## chalcopyrite BeGeP₂
r2SCAN results
m_e*: 0.41 m0

## Sc₂CO in No. 15
r2SCAN results
color coordinate L*: 64
CIELAB a*: -3
CIE b*: 4
CIELAB chroma C*: 5

## TiRuPtZn in F-43m
r2SCAN results
mean net atomic charge of Ti from Bader analysis: 1.56 e
mean net atomic charge of Ru from Bader analysis: -0.63 e
mean net atomic charge of Pt from Bader analysis: -1.34 e
mean net atomic charge of Zn from Bader analysis: 0.40 e

## Co2Si3P in P-4m2
r2SCAN results
plasma energy: 5.29 eV
RMS Fermi velocity: 7.32 ×10⁵ m/s
ρλ: 13.7 ×10⁻¹⁶ Ω m²
smallest intraband plasma frequency: 5.18 eV
ħω_p (max): 5.34 eV
product of resistivity and electron mean free path along the most favourable axis: 13.5 ×10⁻¹⁶ Ω m²

## Zr2TiNi2Pd2As4 in Pm
r2SCAN results
plasma energy: 0.91 eV
RMS Fermi velocity: 2.15 ×10⁵ m/s
ρλ: 134 ×10⁻¹⁶ Ω m²
smallest intraband plasma frequency: 0.63 eV
ħω_p (max): 1.13 eV
product of resistivity and electron mean free path along the most favourable axis: 85.2 ×10⁻¹⁶ Ω m²

## Nd₃CuSiS₇ in No. 173
HSE06 results
remark: 4f levels left out
calculated smallest direct gap: 2.71 eV

## Y₂PdZn₃Ga₄ in No. 115
r2SCAN results
ε′(633 nm): -4.0
Im(ε) at 633 nm: 22

## zero-dimensional perovskite tetracesium lead hexabromide
r²SCAN+rVV10 shifted to the HSE06 gap results
RI at 589 nm (polarization ⊥ c): 1.84
refractive index at 589 nm for light polarized along c: 1.85

## Cu₂MnF₈ in No. 121
r²SCAN+U results
band-gap shift per unit pressure: -17.6 meV/GPa
calculated derivative of the band gap with respect to ln V: 2.13 eV
calculated slope of the minimum direct gap vs. ln(V/V_0): 2.14 eV
relative change in magnetic moment per unit volumetric strain, (dM/M)/(dV/V): 0.46
bulk modulus: 121 GPa

## BaCaAu10 in Pmmm
r2SCAN results
average Bader volume per Ba atom: 24.9 Å³
average Bader volume per Ca atom: 14.9 Å³
average Bader volume per Au atom: 21.7 Å³

## ErNiB₄ in No. 55
r2SCAN results
second-order elastic constant C11: 491 GPa
second-order elastic constant C12: 113 GPa
second-order elastic constant C13: 81.4 GPa
second-order elastic constant C22: 499 GPa
second-order elastic constant C23: 85.5 GPa
second-order elastic constant C33: 367 GPa

## AcGaIrO₆ in No. 149
r²SCAN shifted to the HSE06 gap results
RI at 589 nm (polarization ⊥ c): 3.11
refractive index at 589 nm for light polarized along c: 2.68

## NdCu9Al2 in I41/amd
r2SCAN results
ε′(633 nm): -12
Im(ε) at 633 nm: 9.3

## FeMoO4F in P4/nmm
r2SCAN results
paramagnetic Curie–Weiss temperature: -271 K

## GdNiGe in No. 62
r2SCAN results
bulk modulus: 105 GPa

## Ba₃Fe₂PdO₉ in No. 164
r²SCAN+U results
mean net atomic charge of Ba from Bader analysis: 1.59 e
mean net atomic charge of Fe from Bader analysis: 1.92 e
mean net atomic charge of Pd from Bader analysis: 1.50 e
mean net atomic charge of O from Bader analysis: -1.12 e